- MoRb₂I₄Br₂ [I4/mmm, No. 139]: BEEF-vdW density of states within about 0.2 eV of the Fermi level 0.626 states/eV per atom, spin polarisation near the Fermi level 99.45 %, largest spin moment on one atom 1.783 μB
- D022 Al₃Ti: WC density of states within about 0.2 eV of the Fermi level 0.438 states/eV per atom, mean Fermi velocity 4.610 10⁵ m/s
- HfCu₂P₂ [P3̄m1, No. 164]: HSE density of states within about 0.2 eV of the Fermi level 0.075 states/eV per atom
- ZrCoNiZn [F-43m], +1% uniaxial strain along [111]: MS-B86bl density of states within about 0.2 eV of the Fermi level 0.843 states/eV per atom, mean Fermi velocity 2.940 10⁵ m/s
- Mg2Sc2Ag3 [R-3m], on the lattice of Mg2Sc2Pt3: OFR2 density of states within about 0.2 eV of the Fermi level 0.517 states/eV per atom
- Al₂ZnCuAu₂Sc₂ [P4̄m2, No. 115]: r²SCAN density of states within about 0.2 eV of the Fermi level 0.221 states/eV per atom
- NiAlGe [F-43m], at 12 GPa: GGA-PBEsol density of states within about 0.2 eV of the Fermi level 0.317 states/eV per atom, mean Fermi velocity 9.364 10⁵ m/s
- Mg2Pd3Sb [P-3m1], -2.4% biaxial strain in the (0001) plane: r2SCAN+SOC density of states within about 0.2 eV of the Fermi level 0.327 states/eV per atom, energy relative to the unstrained cell 13.74 meV/atom, mean in-plane stress, positive in tension -5.597 GPa